Simulation summary

According to PET-OMAD-S (machine-learned potential), C5 Zr6 (C2/m) has an enthalpy of formation of -0.92 eV/atom.

At the HSE06 level, C2 Hf1 Mo3 N2 (P3m1) (remark: doubtful: it includes the strain energy of another functional's geometry) shows an enthalpy of formation of -0.29 eV/atom.

According to LDA+SOC, ordered Hf0.5Ti0.5MoSi2 (Pm) (remark: doubtful: it includes the strain energy of another functional's geometry) has an enthalpy of formation of -0.56 eV/atom.

At the HSE06 level, Cu2Ga2O5 (R3m) (remark: doubtful: it includes the strain energy of another functional's geometry) shows an enthalpy of formation of -1.13 eV/atom.